Computed values

PBEsol+DMFT gives MgCoGe (P4/nmm) a max. long-lived d moment (PM state) of 0.159 Bohr magnetons, a largest unscreened (instantaneous) d-shell local moment of 1.371 Bohr magnetons and a m*/m_band of 1.289.
PBEsol+DMFT predicts that a Zn-on-Ir substitution (site 2 of 3) in Ir₃Co₄Pt (P4mm) (16.7% Zn-doped) has a max. long-lived d moment (PM state) of 1.054 Bohr magnetons and a largest unscreened (instantaneous) d-shell local moment of 1.684 Bohr magnetons.
PBEsol+DMFT gives a neutral Ti-on-Cr antisite defect in Ti₂Cr₂C₃N (R-3m) (32-site supercell) a max. long-lived d moment (PM state) of 0.471 Bohr magnetons and a largest unscreened (instantaneous) d-shell local moment of 1.963 Bohr magnetons.
PBEsol+DMFT gives NaCuMnSe₂ (Cm) a max. long-lived d moment (PM state) of 4.746 Bohr magnetons and a largest unscreened (instantaneous) d-shell local moment of 4.773 Bohr magnetons.
PBEsol+DMFT gives Zr₂TiMnS₆ (R3) a max. long-lived d moment (PM state) of 4.002 Bohr magnetons and a largest unscreened (instantaneous) d-shell local moment of 4.101 Bohr magnetons.
PBEsol+DMFT gives a Ge-on-Ga substitution in Mn₂RhGa (F-43m) (sublattice concentration 1/8) (remark: not the ground state) a max. long-lived d moment (PM state) of 3.205 Bohr magnetons and a largest unscreened (instantaneous) d-shell local moment of 3.447 Bohr magnetons.
PBEsol+DMFT predicts that CrPO5 (Cc) has a max. long-lived d moment (PM state) of 1.043 Bohr magnetons and a largest unscreened (instantaneous) d-shell local moment of 1.807 Bohr magnetons.
PBEsol+DMFT gives a Fe-on-Cu substitution in delafossite cuprous aluminate (R-3m) (25% Fe-doped) a max. long-lived d moment (PM state) of 3.191 Bohr magnetons and a largest unscreened (instantaneous) d-shell local moment of 3.289 Bohr magnetons.
PBEsol+DMFT predicts that 1T-palladium ditelluride has a max. long-lived d moment (PM state) of 0.030 Bohr magnetons and a largest unscreened (instantaneous) d-shell local moment of 0.818 Bohr magnetons.
PBEsol+DMFT predicts that Mo₂VSe₅Te (Cm) has a max. long-lived d moment (PM state) of 0.455 Bohr magnetons, a largest unscreened (instantaneous) d-shell local moment of 1.873 Bohr magnetons and a m*/m_band of 1.351.
PBEsol+DMFT gives CaPdPtGe₂ (P4/nmm) a max. long-lived d moment (PM state) of 0.025 Bohr magnetons, a largest unscreened (instantaneous) d-shell local moment of 0.712 Bohr magnetons and a m*/m_band of 1.006.
PBEsol+DMFT predicts that a W-on-Zr substitution (site 2 of 2) in Zr₄NbC₅ (I4/mmm) (25% W-doped) has a max. long-lived d moment (PM state) of 0.057 Bohr magnetons and a largest unscreened (instantaneous) d-shell local moment of 1.649 Bohr magnetons.
PBEsol+DMFT predicts that Ir₂Co (C2/m) has a max. long-lived d moment (PM state) of 0.605 Bohr magnetons and a largest unscreened (instantaneous) d-shell local moment of 1.595 Bohr magnetons.
PBEsol+DMFT gives infinite-layer SrCuO₂ (P4/mmm) a max. long-lived d moment (PM state) of 0.165 Bohr magnetons and a largest unscreened (instantaneous) d-shell local moment of 0.750 Bohr magnetons.
PBEsol+DMFT predicts that monoclinic wolframite scandium niobate has a max. long-lived d moment (PM state) of 0.057 Bohr magnetons and a largest unscreened (instantaneous) d-shell local moment of 1.352 Bohr magnetons.
PBEsol+DMFT predicts that a (0001)-cut slab of NbCo₃ (approximately 14 Å thick, with Ir on the outermost Co sites) has a max. long-lived d moment (PM state) of 0.301 Bohr magnetons, a largest unscreened (instantaneous) d-shell local moment of 1.733 Bohr magnetons and a m*/m_band of 1.407.
PBEsol+DMFT gives AlB2-type niobium diboride a max. long-lived d moment (PM state) of 0.003 Bohr magnetons and a largest unscreened (instantaneous) d-shell local moment of 1.678 Bohr magnetons.
PBEsol+DMFT gives AgCo₄MnTe₂Se₆ (R3m) a max. long-lived d moment (PM state) of 3.994 Bohr magnetons and a largest unscreened (instantaneous) d-shell local moment of 4.091 Bohr magnetons.
PBEsol+DMFT gives a Zn-on-Mn substitution in MnCo₂Ge (Fm-3m) (sublattice concentration 1/8) a max. long-lived d moment (PM state) of 3.416 Bohr magnetons and a largest unscreened (instantaneous) d-shell local moment of 3.595 Bohr magnetons.
PBEsol+DMFT predicts that MoNbSe₄ (Pmma) has a max. long-lived d moment (PM state) of 0.195 Bohr magnetons, a largest unscreened (instantaneous) d-shell local moment of 1.777 Bohr magnetons and a m*/m_band of 1.142.
PBEsol+DMFT predicts that the (110) surface of MnGaB (Cmmm) (8.3 Å thick film) has a max. long-lived d moment (PM state) of 2.466 Bohr magnetons and a largest unscreened (instantaneous) d-shell local moment of 2.905 Bohr magnetons.
PBEsol+DMFT predicts that ordered FeGa₀.₂Al₀.₈ (P4/mmm) has a max. long-lived d moment (PM state) of 0.622 Bohr magnetons, a largest unscreened (instantaneous) d-shell local moment of 1.756 Bohr magnetons and a m*/m_band of 1.748.
PBEsol+DMFT predicts that a Hf-on-W substitution in WMnRu₂ (Fm-3m) (sublattice concentration 1/8) has a max. long-lived d moment (PM state) of 3.746 Bohr magnetons and a largest unscreened (instantaneous) d-shell local moment of 3.881 Bohr magnetons.
PBEsol+DMFT predicts that Ni₂Cu (I4₁/amd) has a max. long-lived d moment (PM state) of 0.308 Bohr magnetons, a largest unscreened (instantaneous) d-shell local moment of 1.019 Bohr magnetons and a m*/m_band of 2.226.